Calculated properties

cyclo[CH(O)CH2CH2CHCHCH2CH2CH](ads) on Ru(0001) was studied in rev-vdW-DF2, where its d_min(O–Ru), adsorbate O to surface Ru equals 1.97 Å, its d_min(C–Ru), adsorbate C to surface Ru equals 2.18 Å, its d_min(H–Ru), adsorbate H to surface Ru equals 1.80 Å, its oxygen–carbon bond length in the adsorbate equals 1.41 Å, its length of the longest C-C bond within the adsorbed species equals 1.54 Å and its maximum C-H bond length within the adsorbate equals 1.20 Å.